DFT results

Calculations on the Zn2MnTe3(010) surface (space group #9) (terminated by ZnMnTe2 over Zn2Te2, from the bulk band edges) with r²SCAN+rVV10 yield an electron affinity χ of 3.58 eV.

With HSE06, we obtain for the AlVO3(001) surface (space group #2) (terminated by V over 3 O, from the bulk band edges) an electron affinity χ of 2.08 eV.

With r²SCAN, we obtain for the chalcopyrite silver indium sulfide(101) surface (terminated by S over In, from the bulk band edges) an electron affinity χ of 5.15 eV.

Calculations on the BaIn2Te2S2(011) surface (space group #66) (terminated by Te over S, from the bulk band edges) with r²SCAN+rVV10 yield an electron affinity χ of 3.93 eV.

With r²SCAN+rVV10, we obtain for the (H3O)Al(H5O2)F5·2H2O(010) surface (space group #7) (terminated by AlF4 over 6 H, from the bulk band edges) an electron affinity χ of 1.76 eV.

Calculations on the (10-11) surface of YZnPO (space group R-3m) (ending in Zn over P and O, from the bulk band edges) with r²SCAN yield an electron affinity χ of 2.32 eV.

Calculations on the BaSr2AlO4F(112) surface (space group #140) (terminated by half a plane of Al2F2 over O, from the bulk band edges) with HSE06 yield an electron affinity χ of -0.46 eV.

Calculations on the SmCrS3(101) surface (space group #62) (terminated by S over Sm, from the bulk band edges) with r²SCAN (remark: 4f levels left out) yield an electron affinity χ of 5.13 eV.

With HSE06, we obtain for the olivine-type Tm2ZnS4(110) surface (terminated by 2 S over ZnS2, from the bulk band edges) (remark: 4f levels left out) an electron affinity χ of 3.74 eV.

Calculations on the (001) surface of CrPS4 (space group C2/m) (ending in 2 S over S, from the bulk band edges) with r²SCAN+rVV10 yield an electron affinity χ of 4.83 eV.

With r²SCAN+U, we obtain for the CaMnTeO6(11-21) surface (space group #149) (terminated by half a plane of O over half a plane of CaO2, half a plane of O and MnTe, from the bulk band edges) an electron affinity χ of 4.88 eV.

With r²SCAN, we obtain for the Ca2VN3(001) surface (space group #15) (terminated by N over Ca, from the bulk band edges) an electron affinity χ of 2.73 eV.

Calculations on the CaFe4O6(001) surface (space group #63) (terminated by O over Fe, from the bulk band edges) with HSE06 yield an electron affinity χ of 3.98 eV.

Calculations on the Be2Si2As3P(11-1) surface (space group #5) (terminated by BeSiAsP over BeAs, from the bulk band edges) with r²SCAN yield an electron affinity χ of 4.13 eV.

With HSE06, we obtain for the silicon ditelluride(110) surface (space group #122) (terminated by SiTe2 over SiTe2, from the bulk band edges) an electron affinity χ of 4.32 eV.

With r²SCAN+rVV10, we obtain for the (110) surface of HgZnSe2 (space group Pna21) (ending in Hg over Se, from the bulk band edges) an electron affinity χ of 5.16 eV.

Calculations on the Gd3NbO7(010) surface (space group #2) (terminated by half a plane of O over 2 O, O, Gd2Nb2, O, 2 O, 2 O and 2 O, from the bulk band edges) with r²SCAN yield an electron affinity χ of 3.36 eV.

With HSE06, we obtain for the AgSc(SO4)2(001) surface (space group #12) (terminated by half a plane of Ag over O, from the bulk band edges) an electron affinity χ of 1.86 eV.

With HSE06, we obtain for the nickel niobate(001) surface (space group #136) (terminated by half a plane of NiO2 over NbO2, from the bulk band edges) an electron affinity χ of 3.45 eV.

With HSE06, we obtain for the (101) surface of Ag2InGaTe4 (space group I-4) (ending in Te over In, from the bulk band edges) an electron affinity χ of 4.29 eV.

Calculations on the (11-1) surface of AsS2 (space group P21) (ending in S over AsS, from the bulk band edges) with HSE06 yield an electron affinity χ of 3.92 eV.

Calculations on the lithium yttrium tungstate(010) surface (space group #13) (terminated by 4 O over Y, from the bulk band edges) with HSE06 yield an electron affinity χ of 3.46 eV.

With HSE06, we obtain for the (100) surface of Cu3TaTe4 (space group P-43m) (ending in half a plane of Cu over 2 Te, from the bulk band edges) an electron affinity χ of 3.03 eV.

Calculations on the 6H-Ba3NiRu2O9(10-11) surface (terminated by half a plane of Ni over Ba2O6, from the bulk band edges) with r²SCAN+U yield an electron affinity χ of 3.31 eV.